| compound | system | functional | remark | result |
|---|---|---|---|---|
| amorphous HfO2 with 6.7 OH/nm² | (1-ethyl-1,4-cyclohexadiene)(ethylbenzene)ruthenium adsorbed, 1.19 nm² surface unit cell, gas-phase pressure of 10 Pa | transition-state theory on HSE06-D3(BJ)//r²SCAN+rVV10 | not checked against measurements; crowded by its periodic images; one patch of a glass that a learned potential made | log10 θ_eq of the intact molecule at 250 °C, neglecting reactions -0.3 |
| amorphous Ta2O5 with 4.7 OH/nm² | butylphosphonic acid adsorbed, 1.27 nm² surface unit cell, gas-phase pressure of 10 Pa | transition-state theory on optB88-vdW//r²SCAN+rVV10 | not checked against measurements; one patch of a glass that a learned potential made; the slab has a lower form | log10 θ_eq of the intact molecule at 250 °C, neglecting reactions 0.0 |
| bare Ru(0001) | HfCl4 adsorbed on a full inhibitor layer of acetylacetone (enol) (bound by Hacac → C5H7O2* + ½ H2; 2.5 per nm²), 1.57 nm² cell, gas at 10 Pa | transition-state theory on optB88-vdW//r²SCAN+rVV10 | not checked against measurements; with estimated vibrations | log10 θ_eq of the intact molecule at 250 °C, neglecting reactions -1.9 |
| amorphous Al2O3 with 7.2 OH/nm² | Mo(CO)6 adsorbed on a full inhibitor layer of butanoic acid (bound by nPrCOOH + OH* → C4H7O2* + H2O; 4.5 per nm²), less one molecule per cell,, 1.11 nm² surface unit cell, gas-phase pressure of 10 Pa | transition-state theory on HSE06-D3(BJ)//r²SCAN+rVV10 | not checked against measurements; one patch of a glass that a learned potential made; the reference layer relaxed to a lower form; the slab has a lower form; with estimated vibrations | log10 θ_eq of the intact molecule at 250 °C, neglecting reactions -4.9 |
| β-Si3N4(0001) with 6.0 OH and 6.0 NH per nm² | bis(acetylacetonato)dicarbonylruthenium adsorbed, 1.50 nm² cell, gas at 10 Pa | transition-state theory on r²SCAN+rVV10 | not checked against measurements; the slab has a lower form | log10 θ_eq of the intact molecule at 250 °C, neglecting reactions -7.7 |
| bare Cu(111) surface | (cyclopentadienyl)tris(dimethylamido)hafnium adsorbed on a full inhibitor layer of benzotriazole (bound by benzotriazole → C6H4N3* + ½ H2; 4.7 per nm²), 1.48 nm² surface unit cell, gas-phase pressure of 10 Pa | transition-state theory on rev-vdW-DF2//r²SCAN+rVV10 | not checked against measurements; with estimated vibrations | log10 θ_eq of the intact molecule at 250 °C, neglecting reactions -10.7 |
| amorphous SiO2 with 4.1 OH/nm² | bis(ethylcyclopentadienyl)ruthenium adsorbed on a full inhibitor layer of CF3COOH (bound by CF3COOH + OH* → C2O2F3* + H2O; 3.4 per nm²), 1.45 nm² surface unit cell, gas-phase pressure of 10 Pa | transition-state theory on ωB97M-V//r²SCAN+rVV10 | not checked against measurements; crowded by its periodic images; one patch of a glass that a learned potential made; the slab has a lower form; with estimated vibrations | log10 θ_eq of the intact molecule at 250 °C, neglecting reactions -7.8 |
| bare W(110) | MoCl5 adsorbed on a full inhibitor layer of butyltrihydroxysilane (bound by Si(nBu)(OH)3 → SiC4H11O3* + ½ H2; 5.4 per nm²), 1.48 nm² cell, gas at 10 Pa | transition-state theory on rev-vdW-DF2//r²SCAN+rVV10 | not checked against measurements; each molecule is taken to wait as the bound ion; the adsorbed precursor is ionized, so this holds only at about one per cell; with estimated vibrations | log10 θ_eq of the intact molecule at 400 °C, neglecting reactions -2.0 |
| bare Mo(110) surface | MoCl5 adsorbed on a full inhibitor layer of butyl(dimethylamino)dimethylsilane (bound by SiMe2(nBu)(NMe2) → SiC8H20N* + ½ H2; 2.0 per nm²), 1.54 nm² surface unit cell, gas-phase pressure of 10 Pa | transition-state theory on rev-vdW-DF2//r²SCAN+rVV10 | not checked against measurements; the adsorbed precursor is ionized, so this holds only at about one per cell; with estimated vibrations | log10 θ_eq of the intact molecule at 400 °C, neglecting reactions 0.0 |
| hydroxylated m-ZrO2(-111) with 4.5 bridging OH/nm² | bis(ethylbenzene)molybdenum adsorbed, 1.33 nm² surface unit cell, gas-phase pressure of 10 Pa | transition-state theory on rev-vdW-DF2//r²SCAN+rVV10 | not checked against measurements | log10 θ_eq of the intact molecule at 250 °C, neglecting reactions -6.8 |
| bare Pt(111) surface | MoO2Cl2 adsorbed on a full inhibitor layer of (dimethylamino)trimethylsilane (bound by SiMe3(NMe2) → SiC5H14N* + ½ H2; 1.8 per nm²), 1.67 nm² surface unit cell, gas-phase pressure of 10 Pa | transition-state theory on r²SCAN+rVV10 | not checked against measurements; with estimated vibrations | log10 θ_eq of the intact molecule at 400 °C, neglecting reactions -8.5 |
| wurtzite CoO(0001) with 5.7 bridging OH per nm² (a model of cobalt's native oxide) | MoCl5 adsorbed on a full inhibitor layer of acetylacetone (enol) (bound by Hacac + OH* → C5H7O2* + H2O; 2.8 per nm²), less one molecule per cell,, 1.40 nm² cell, gas at 10 Pa | transition-state theory on rev-vdW-DF2//r²SCAN+rVV10 | not checked against measurements; a surface atom is drawn up, over an unknown barrier; its electronic state is in doubt; this method nearly closes the oxide's gap; with estimated vibrations | log10 θ_eq of the intact molecule at 400 °C, neglecting reactions 0.0 |
| amorphous TiO2 with 4.1 OH/nm² | bis(ethylcyclopentadienyl)ruthenium adsorbed on a full inhibitor layer of 3-hexyne (bound by hexyne + H* → C6H11*; 2.7 per nm²), less one molecule per cell,, 1.46 nm² surface unit cell, gas-phase pressure of 10 Pa | transition-state theory on optB88-vdW//r²SCAN+rVV10 | not checked against measurements; one patch of a glass that a learned potential made; with estimated vibrations | log10 θ_eq of the intact molecule at 250 °C, neglecting reactions -1.9 |
| amorphous Si2N2O with 1.7 NH2, 3.4 OH and 3.4 NH per nm² | tricarbonyl(trimethylenemethane)ruthenium adsorbed on a full inhibitor layer of (dimethylamino)trimethylsilane (bound by SiMe3(NMe2) + H* → SiC3H9* + C2H7N; 2.5 per nm²), less one molecule per cell,, 1.18 nm² cell, gas at 10 Pa | transition-state theory on ωB97M-V//r²SCAN+rVV10 | not checked against measurements; one patch of a glass that a learned potential made; the slab has a lower form; with estimated vibrations | log10 θ_eq of the intact molecule at 250 °C, neglecting reactions -7.8 |